Simulation summary

Crystal & Functional & Calculated bandgap [eV] \\
\hline
Heusler TiMnCo$_2$ & r2SCAN meta-GGA & 0.00 \\